1. methylated a-SiO2 (SiOCH model) with 2.8 Si-CH3 and 1.4 OH per nm², (2,4-dimethylpentadienyl)(ethylcyclopentadienyl)ruthenium adsorbed on a full inhibitor layer of butylphosphonic acid (bound by BuPO3H2 + OH* → PC4H10O3* + H2O; 0.7 per nm²), 1.45 nm² cell: r2SCAN+rVV10 (remark: not checked against measurements; one patch of a glass that a learned potential made; the slab may have a lower form) molecular adsorption energy (negative if bound) -0.86 eV